First-principles data

Ba1 Bi1 Cu1 S3 (P2_1/m)
functional: HSE06
computed band-gap energy: 1.84 eV